K2Pt(CN)4Br2 in P21/c by r²SCAN → elastic constant (C11) 30.2 GPa, elastic constant (C12) 9.7 GPa, elastic constant (C13) 14.3 GPa, elastic constant (C22) 17.5 GPa, elastic constant (C23) 7.3 GPa, elastic constant (C33) 28.4 GPa
monoclinic Fe3O4F2 in #12 by r2SCAN+U → elastic constant (C44) 63.6 GPa, elastic constant (C55) 90.4 GPa, elastic constant (C66) 52.9 GPa, elastic constant (C15) 25.0 GPa, elastic constant (C25) 46.5 GPa, elastic constant (C35) 24.8 GPa
orthorhombic Mn2Ni3Pd3 in #47 by r²SCAN → elastic constant (C44) 110 GPa, elastic constant (C55) 111 GPa, elastic constant (C66) 112 GPa
rhombohedral InGeTe in #166 by r2SCAN+rVV10 → elastic constant (C11) 74.8 GPa, elastic constant (C12) 20.5 GPa, elastic constant (C13) 11.4 GPa, elastic constant (C33) 40.9 GPa, elastic constant (C44) 12.3 GPa, elastic constant (C14) -1.4 GPa
orthorhombic La4AuSn8 in #25 by r²SCAN → elastic constant (C44) 36.4 GPa, elastic constant (C55) 37.6 GPa, elastic constant (C66) 47.5 GPa
monoclinic Ag2PdO2 in #12 by r²SCAN → elastic constant (C46) 4.2 GPa
SrCu2Si in Pmmn by r²SCAN → elastic constant (C44) 28.6 GPa, elastic constant (C55) 25.7 GPa, elastic constant (C66) 43.0 GPa
half-Heusler HfCoBi in #216 by r²SCAN → elastic constant (C11) 265 GPa, elastic constant (C12) 71.7 GPa, elastic constant (C44) 61.0 GPa
rhombohedral BaAu2Zn in #166 by r²SCAN → elastic constant (C11) 99.2 GPa, elastic constant (C12) 51.1 GPa, elastic constant (C13) 37.0 GPa, elastic constant (C33) 75.7 GPa, elastic constant (C44) 20.2 GPa, elastic constant (C14) 3.8 GPa
tetragonal Pt4AgAu4 in #139 by r²SCAN → elastic constant (C11) 236 GPa, elastic constant (C12) 157 GPa, elastic constant (C13) 178 GPa, elastic constant (C33) 224 GPa, elastic constant (C44) 66.7 GPa, elastic constant (C66) 21.5 GPa
Cr2Pd6Au in Fmmm by r²SCAN → elastic constant (C44) 82.6 GPa, elastic constant (C55) 75.8 GPa, elastic constant (C66) 88.8 GPa
orthorhombic K2Li(SCN)3 in #33 by r²SCAN → elastic constant (C11) 30.7 GPa, elastic constant (C12) 14.4 GPa, elastic constant (C13) 10.2 GPa, elastic constant (C22) 34.9 GPa, elastic constant (C23) 7.9 GPa, elastic constant (C33) 26.7 GPa
monoclinic Ba4SnI4 in #12 by r2SCAN+rVV10 → elastic constant (C44) 6.2 GPa, elastic constant (C55) 5.2 GPa, elastic constant (C66) 13.3 GPa, elastic constant (C15) -2.6 GPa, elastic constant (C25) -2.0 GPa, elastic constant (C35) 11.0 GPa
monoclinic Ba2AgZn3 in #8 by r²SCAN → elastic constant (C44) 9.9 GPa, elastic constant (C55) 12.1 GPa, elastic constant (C66) 8.6 GPa, elastic constant (C15) -3.6 GPa, elastic constant (C25) 2.6 GPa, elastic constant (C35) -3.4 GPa
tetragonal Ta5Rh4Pd in #123 by r²SCAN → elastic constant (C11) 401 GPa, elastic constant (C12) 149 GPa, elastic constant (C13) 181 GPa, elastic constant (C33) 405 GPa, elastic constant (C44) 116 GPa, elastic constant (C66) 30.2 GPa
monoclinic Ca2AlTiO5 in #9 by r2SCAN+U → elastic constant (C11) 223 GPa, elastic constant (C12) 89.5 GPa, elastic constant (C13) 81.8 GPa, elastic constant (C22) 226 GPa, elastic constant (C23) 117 GPa, elastic constant (C33) 180 GPa